Computed values

compound, symmetry, functional, net spin moment [μ_B/atom]
arsenic pentachloride, "P-43m, no. 215", DFT (r2SCAN), 0.00